At the harmonic transition-state theory on rev-vdW-DF2 level, CH$_4$* → CH$_3$* + H* on Mo(321) (remark: this method missed its lab check on barriers) shows a log10 of the forward rate coefficient in s⁻¹ at 200 °C of 7.4, a log10 of the forward rate coefficient in s⁻¹ at 300 °C of 8.1, a log10 of the forward rate coefficient in s⁻¹ at 400 °C of 8.7, a log10 of the reverse rate constant in s⁻¹ at 300 °C, per site at unit coverages of 0.5 and a log10 of the reactive sticking coefficient at 300 °C of -3.9.
At the rev-vdW-DF2 level, surface-bound SiI$_3$CH$_3$ on (210)-oriented TiSi (silicon termination, axial lengths b < c < a) (remark: this method missed its lab check; an adsorbate has partly split; some starts fell apart, so it may be short-lived) shows an adsorption energy (negative values indicate binding) of -1.98 eV and a formation energy referenced to gas-phase CH$_4$, SiH$_4$, HI and H$_2$ of -3.94 eV.
At the CCSD(T)//ωB97X-D3(BJ) level, the gas-phase dissociative ionization e⁻ + GaMe2(SH) → GaMe(SH) + CH3⁺ + 2 e⁻ (remark: not checked against measurements) shows a 0 K thermochemical threshold energy of 13.03 eV.
At the ωB97M-V without VV10//ωB97X-D3(BJ) level, gaseous W(CO)5(CNMe) (name: pentacarbonyl(methyl isocyanide)tungsten) shows a dipole moment of 6.44 D.
According to RPBE-D3//r²SCAN+rVV10, XeF$_2$ adsorbed on amorphous Al$_2$O$_3$ with 7.2 F per nm² (undissociated, 0.90 molecules/nm²) (remark: not checked against measurements; one small patch, and a learned potential made the glass; the surface is metastable, as it has a lower form; at best metastable, as a reacted form is lower in r2SCAN+rVV10) has an E$_{ads}$ (negative for stable adsorption) of -1.06 eV.
At the r²SCAN level, rs-GaN with 25 cation% Zn and 25 cation% Ti (zero external stress, random alloy modelled by one Ga$_{24}$Zn$_{12}$Ti$_{12}$N$_{48}$ SQS) (remark: the same calculation in r2SCAN+rVV10 missed its lab check) shows a relative energy (wurtzite phase = 0) of 501.1 meV per formula unit.
At the ωB97M-V//ωB97X-D3(BJ) level, the gas-phase fragmentation of precursor ion Ru(CO)(N$_2$)⁺ to product ion Ru(N$_2$)⁺ and neutral CO (remark: not checked against measurements) shows a dissociation energy at 0 K of 1.63 eV.
At the a collision-limit estimate on ωB97M-V//PBE0-D3(BJ) with Lindemann falloff level, the gas-phase reaction SiF(CH3)3 → SiF(CH2)(CH3)2 + H (remark: not checked against measurements) shows a log10 of the upper limit to the rate constant in s⁻¹ at 300 °C in 100 Pa of N$_2$ of -21.2.
According to HSE06-D3(BJ)//r²SCAN+rVV10, the reaction Zr* + 4 F* + 2 iPrOH(g) → Zr vacancy + ZrF2(OiPr)2(g) + 2 HF(g) at a top Zr atom (originally bonded to 6 F) on β-ZrF$_4$(100) slab (1.54 nm^2 surface supercell) (remark: r2SCAN+rVV10 missed its lab check on which materials etch) has an overall reaction energy per atom removed of 3.74 eV.
At the PBE0-D4//rev-vdW-DF2 level, the sublimation Sn2F4(s) → Sn2F4(g) (molecules joined by long bonds, space group C2/c, 4 formula units per primitive cell) (remark: the same calculation in rev-vdW-DF2 missed its lab check on differences between like compounds) shows a sublimation energy at 0 K without ZPE of 188.9 kJ/mol, an enthalpy change on sublimation at 298 K of 185.6 kJ/mol and a static sublimation energy (D4 dispersion term only) of 79.1 kJ/mol.
According to ωB97M-V/SMD//B3LYP-D4, the second intermediate in the aqueous cleavage of the Sn-O bond of Sn(CH3)(OH)2-OSn(OH)2CH3 (a cluster model of a tin-oxo resist) by HF2⁻ with NH4⁺ (3 further explicit waters, etchant at 1 mol/L, its parts already together, a path on which the metal first binds the new group; at this point: with the bond whole and a new group other than water on the metal) has a Wiberg bond index (WBI) for the Sn-O bond to the departing group of 0.49, an IAO net charge q(Sn) of the central atom of 1.88 e and an IAO charge on the leaving O of -1.02 e.
According to harmonic transition-state theory on RPBE//rev-vdW-DF2, surface decomposition of SiH$_3$I* to SiH$_2$I* + H* on the Si termination of NbSi$_2$(10-12) (remark: it probably has a faster way to split; the saddle is mainly another motion than the bond's breaking) has a log10 of the reactive sticking coefficient at 300 °C of -7.2.